First-principles data

1. (-111)-oriented monoclinic ZrO2 after surface hydroxylation (4.5 × 10¹⁴ OH/cm² in bridging sites), surface Zr atom (bonded to 6 O, and to N of the adsorbate; 1.5 Å below the adsorbate-free surface's top heavy atom) beside the adsorbed product of the step O-Zr(C5H5)(NMe2)2* → O-ZrH(C5H5)(NMe2)* + MeN=CH2 (earlier: ZrCp(NMe2)3 binds at O-H and loses NMe2 as HNMe2), coverage 0.75 per nm²: r²SCAN on r²SCAN+rVV10 geometries (remark: the product may have lower forms) ground-state q_Bader(Zr) 2.65 e, Zr Bader charge (core-hole state, incl. hole charge) 2.68 e